Calculated properties

4H-SiC (space group P63mc), Mg on Si's site next to a vacancy of C, 4H polytype, charge -1, spin 1/2, on the hexagonal site of C and the quasi-cubic site of Si, about Cs symmetry, nucleus: Si with 4 C at 1.88 to 1.89 Å, 6.26 Å from the atom with the most spin, mean of 2 alike
functional: HSE06 hybrid DFT
integrated spin magnetization in the atom's Voronoi volume: 0.010 electrons
s contribution to the site's PAW-sphere spin magnetisation: 0.002 electrons
N_p↑ − N_p↓ in the atom's PAW sphere: 0.003 electrons
d-orbital spin population in the atom's PAW sphere: 0.002 electrons

diamond cubic Si (space group No. 227), substitutional nickel atom (Ni_Si), charge -1, spin 1/2, about Cs symmetry, nucleus: Si with 1 Ni at 2.24 Å and 3 Si at 2.30 to 2.38 Å, 2.24 Å from the atom with the most spin
functional: HSE06 hybrid DFT
remark: not the lowest state that a search found; the ground state is unsure
integrated spin magnetization in the atom's Voronoi volume: 0.005 electrons
s contribution to the site's PAW-sphere spin magnetisation: -0.002 electrons
N_p↑ − N_p↓ in the atom's PAW sphere: -0.005 electrons
d-orbital spin population in the atom's PAW sphere: 0.003 electrons

α-quartz SiO2 (space group P3221), Ga on Si's site next to N on O's site, charge +1, spin 1/2, about C1 symmetry, nucleus: Si with 4 O at 1.58 to 1.73 Å, 2.83 Å from the atom with the most spin
functional: r2SCAN on HSE06 geometries
integrated spin magnetization in the atom's Voronoi volume: 0.004 electrons

baddeleyite-type HfO2, iron interstitial defect (Fe_i), charge +1, spin 3/2, about Ci symmetry, nucleus: Hf with 7 O at 2.08 to 2.26 Å and 1 Fe at 2.48 Å, 2.48 Å from the atom with the most spin, mean of 2 alike
functional: r2SCAN on HSE06 geometries
integrated spin magnetization in the atom's Voronoi volume: -0.049 electrons

β-Si3N4 (space group P63/m), Sb on N's site, charge -1, spin 1/2, on the N site with 3 Si at a mean 1.74 Å, about Cs symmetry, nucleus: Si with 4 N at 1.68 to 1.75 Å, 3.1 Å from the atom with the most spin, mean of 2 alike
functional: HSE06 hybrid DFT
remark: this charge is never the stable one
integrated spin magnetization in the atom's Voronoi volume: 0.030 electrons
s contribution to the site's PAW-sphere spin magnetisation: 0.011 electrons
N_p↑ − N_p↓ in the atom's PAW sphere: 0.015 electrons
d-orbital spin population in the atom's PAW sphere: 0.003 electrons